First-principles data

Ni$_4$TiSnO$_8$ in F$\bar{4}$3m by hybrid DFT (HSE06) (remark: not the ground state) => net magnetization 0.57 μB per atom
AgAlO$_8$Pt$_3$ in R3m by DFT (PBEsol) => effective mass of electrons 1.08 m0